Simulation summary

## HfAl [Cmcm], randomly placed Al vacancies, 6.2 per 100 lattice sites, or 12% of the Al sites
LDA on PBEsol geometries results
density of states at the Fermi level: 0.73 states/(eV atom)

## Cl-covered monoclinic HfO2(-111), 9.2 Cl atoms/nm², reaction HfH3* + Cl* + H2(g) → HfH4* + HCl(g) at a top Hf atom (originally bonded to 4 O and 3 Cl), 1.31 nm² cell
HSE06-D3(BJ)//r2SCAN+rVV10 results
remark: not checked against measurements; includes the strain of a crowded layer; may include a rearrangement of the surface
reaction energy of the ligand's uptake: 1.81 eV

## second intermediate in the aqueous cleavage of the Si-Si bond of SiH(OSiH3)(SiH3)-SiH3 (a cluster model of silicon's native oxide) by HF2⁻, 3 further explicit waters, etchant at 1 mol/L, associative path; at this point: with the bond broken and a new group on the center
ωB97M-V/SMD//B3LYP-D4 results
intrinsic atomic orbital charge on the central Si: 1.27 e
intrinsic atomic orbital charge on the leaving Si: -0.27 e
Si-F Wiberg bond order (new bond): 0.59

## antipolar orthorhombic (Pbca) HfO2 with Al on 18.8% of the cation sites and compensating vacancies on 4.69% of the O sites, stress-free, one quasi-random Hf26Al6O61 cell
r²SCAN results
remark: not checked against measurements; the polar phase is strongly distorted
energy relative to the polar Pca21 phase: -8.4 meV per formula unit

## In-Ga-Zn oxide (amorphous, 1:3:2 metal atomic ratio), Ga atom (bonded to 4 O at 1.82 to 1.90 Å) (the lower in coupling of 2 such), defect-free, quenched sample 1
r²SCAN results
remark: such values missed their lab check; a learned potential made the glass
quadrupole coupling C_Q of ⁷¹Ga: -15.8 MHz
field-gradient asymmetry η: 0.52

## Si(100)-(2×1):H with one H per dimer atom, reaction AcOH → OAc* + H* (by O-H scission, opening one of the surface's Si-Si bonds; AcOH = acetic acid), 1.18 nm² cell, gas at 10 Pa
transition-state theory on r2SCAN+rVV10 results
remark: this method missed its lab check on sticking probabilities; with estimated vibrations
log10 of the net rate per site in s⁻¹, ignoring competing reactions (150 °C): -13.6
log10 of the net rate per site in s⁻¹, ignoring competing reactions (250 °C): -11.0
log10 of the net rate per site in s⁻¹, ignoring competing reactions (350 °C): -9.2
log10 of the net rate per site in s⁻¹, ignoring competing reactions (450 °C): -8.1

## an isolated pair of neutral H and B atoms, lowest electronic state found, positive if the B end is positive
scalar-relativistic r2SCAN results
dipole moment (0.6 Å apart): -2.57 D
dipole moment (0.7 Å apart): -2.60 D
dipole moment (0.8 Å apart): -2.54 D
dipole moment (0.9 Å apart): -2.41 D
dipole moment (1 Å apart): -2.23 D

## SiCl3OC(CH3)(CHC(CH3)(O))(a) → SiCl2OC(CH3)(CHC(CH3)(O))(a) + Cl(a) on NiSi (111) with Ni/Si termination
harmonic transition-state theory on rev-vdW-DF2 results
remark: this method missed its lab check on barriers; the saddle is mainly another motion than the bond's breaking
log10 of the reaction probability per collision from the gas (300 °C): 0.0

## SiHCl3* ⟶ SiHCl2* + Cl* at the Si-terminated (011) facet of PtSi (lattice constants b < a < c)
RPBE//rev-vdW-DF2 results
remark: the saddle is mainly another motion than the bond's breaking; the reactant is unbound in this method, so this means little
activation barrier from the adsorbed reactant: 0.69 eV

## tungsten [Im-3m], Cl hopping between interstitial positions
RPBE + harmonic transition-state theory on rescaled r2SCAN geometries and vibrations results
remark: not checked against measurements; most of the impurity would be trapped at vacancies, so a measured diffusivity would be lower
log10 of the diffusivity in m²/s (100 °C): -9.4
log10 of the diffusivity in m²/s (400 °C): -8.4
log10 of the diffusivity in m²/s (800 °C): -7.9
activation energy of diffusion (Arrhenius slope at 400 °C): 0.18 eV
log10 of the diffusion prefactor D0 in m²/s (400 °C): -7.1

## abstraction reaction HfI4 + SiH3 → HfI3 + SiH3I in the gas phase
ωB97X-D3(BJ) results
reaction entropy at 298 K and 1 bar: 23.4 J/(mol K)
zero-point contribution to the reaction enthalpy: 8.9 kJ/mol

## a-InGaZnO4 obtained at a quenching rate of 270 K ps⁻¹, O atom (bonded to 2 In and 2 Ga at 1.85 to 2.31 Å), defect-free, quenched sample 5
HSE06 on r2SCAN geometries results
remark: such values missed their lab check; a learned potential made the glass
quadrupole coupling C_Q of ¹⁷O: 2.72 MHz

## clean TiN (100) facet, MoO2Cl2 adsorbed on a full inhibitor layer of butylamine (bound by BuNH2 → C4H10N* + ½ H2; 5.6 per nm²), 1.78 nm² cell, gas at 10 Pa
transition-state theory on r2SCAN+rVV10 results
remark: not checked against measurements; it binds more strongly between the inhibitors; with estimated vibrations
log10 of the equilibrium fractional coverage by the intact molecule, ignoring reactions (400 °C): -8.5

## cadmium selenide [P63mc], extrinsic-type stacking fault on the (0001) plane
PBEsol on r2SCAN geometries results
step in an electron's potential energy across the fault (going towards the cation face): -0.066 eV

## non-crystalline SiO2 with 4.1 surface OH groups per square nanometer, reaction O-H* + HfCp(NMe2)3 → O-Hf(C5H5)(NMe2)2* + HNMe2 (HfCp(NMe2)3 = (cyclopentadienyl)tris(dimethylamido)hafnium) at a full inhibitor layer of butanoic acid (bound by nPrCOOH + OH* → C4H7O2* + H2O; 3.4 per nm²), less one molecule per cell,, 1.45 nm² cell
optB88-vdW//r2SCAN+rVV10 results
remark: not checked against measurements; from a constrained structure, not a true saddle; one patch of a glass that a learned potential made; the slab has a lower form
transition-state energy (relative to the separated reactants): -1.79 eV
shift of the transition-state energy by the inhibitor (inhibited less uninhibited surface, each at its best site): 0.11 eV

## TiI3 on the Si/Ti-terminated (0001) surface of Ti5Si3
rev-vdW-DF2 results
shortest bond from adsorbate Ti to surface Ti: 2.63 Å
shortest bond from adsorbate Ti to surface Si: 2.74 Å
shortest bond from adsorbate I to surface Ti: 2.78 Å
Ti-I bond length within the adsorbate: 2.83 Å

## 4H-SiC(0001) surface with one OH group bonded to each topmost Si, reaction O-H* + HfCl4 → O-HfCl3* + HCl, 0.98 nm² cell
r2SCAN+rVV10 results
remark: an unconfirmed saddle; on the hexagonally stacked one of this polytype's two terraces
H-Cl distance at the transition state (a bond that the reaction forms): 1.67 Å
Hf-O distance at the transition state (a bond that the reaction forms): 2.15 Å
O-H distance at the transition state (a bond that the reaction breaks): 1.11 Å
Hf-Cl distance at the transition state (a bond that the reaction breaks): 3.17 Å
lower bound on the transition state's imaginary frequency: 54 cm-1

## In-Ga-Zn oxide (amorphous, 2:1:2 metal atomic ratio), In atom (neighbours O at 2.05, 2.11, 2.16 and 2.19 Å; H at 1.87 Å; nearest metal Zn at 3.07 Å; 1.87 Å from the defect) at an O vacancy holding two H (charge 0; as two H on metals; the missing O was bonded to 3 In and 1 Ga; nearest metals Ga at 1.9 Å, In at 2.3 Å, In at 2.6 Å, In at 2.6 Å and Ga at 3.3 Å)
LAK ΔSCF on r2SCAN geometries results
remark: not checked against measurements; a learned potential made the glass
core-level In 3d binding-energy shift (relative to its element's mean in the defect-free film): -0.15 eV

## In-Ga-Zn oxide (amorphous, 4:1:1 metal atomic ratio), O atom (bonded to 4 In; 2.84 Å from the defect) at interstitial H (charge -1; as H on metal; nearest metals In at 1.9 Å, In at 2.1 Å, In at 2.9 Å, In at 3.0 Å and Zn at 3.4 Å)
r²SCAN results
remark: such values missed their lab check; a learned potential made the glass; usually not the lowest form at this charge
quadrupole coupling C_Q of ¹⁷O: -0.96 MHz
field-gradient asymmetry η: 0.51

## ScNiGe [Pnma], r2SCAN structure, axes b < a < c
LAK + Boltzmann transport with a constant relaxation time results
remark: the same calculation in r2SCAN missed its lab check on Hall coefficients for a constant mean free path; so anisotropic that a polycrystal's value can lie far from the mean
ordinary weak-field Hall coefficient at 295 K (negative if electron-like) (field along a): 6.09 ×10⁻¹⁰ m³/C
ordinary weak-field Hall coefficient at 295 K (negative if electron-like) (field along b): 1.48 ×10⁻¹⁰ m³/C
ordinary weak-field Hall coefficient at 295 K (negative if electron-like) (field along c): 2.04 ×10⁻¹⁰ m³/C
ordinary weak-field Hall coefficient at 295 K (negative if electron-like) (averaged over directions): 3.20 ×10⁻¹⁰ m³/C

## H3PO4(g) dissociating to PO(OH)2(g) and OH(g), parent molecule: phosphoric acid
B2GP-PLYP-D3(BJ)//ωB97X-D3(BJ) results
remark: not checked against measurements
bond dissociation energy at 0 K: 5.08 eV

## In-Ga-Zn oxide (amorphous, 3:1:2 metal atomic ratio), O atom (bonded to 4 In; to 4 In and 1 Zn without the defect; 2.82 Å from the defect) at an O vacancy holding one H (charge +1; as H on metal; the missing O was bonded to 2 In, 1 Ga and 1 Zn; nearest metals Zn at 2.0 Å, In at 2.1 Å, Ga at 2.3 Å, In at 2.5 Å and Zn at 3.2 Å)
r²SCAN results
remark: not checked against measurements; a learned potential made the glass; without the cell's charged background, about 0.2 eV higher per unit of positive charge; with the core hole its sign may differ
initial-state O 1s binding-energy shift (relative to its element's mean in the defect-free film): -0.02 eV
initial-state O 1s binding-energy shift (relative to the same atom without the defect): 0.32 eV

## O outdiffusion at θ-CuAl2(001) (Al termination), the most weakly bound atom of an adsorbed layer of 9.6 O atoms/nm² (7 per cell), with the others left on the surface, from its most stable site up to 2.15 Å deep to that on the surface
BEEF-vdW + harmonic transition-state theory on rescaled rev-vdW-DF2 geometries and vibrations results
remark: not checked against measurements; the layer reconstructs the surface, and other reconstructions may be lower; a host atom moved far off its site; a whole plane shifted sideways, so it may depend on the slab's size
log10 of the rate constant in s⁻¹ (200 °C): 3.9
log10 of the rate constant in s⁻¹ (300 °C): 5.5
log10 of the rate constant in s⁻¹ (400 °C): 6.6

## Hf [P63/mmc], I2 stacking fault on (0001), under 2% tensile biaxial strain in the plane
r²SCAN results
remark: rough
expansion normal to the fault: 0.12 Å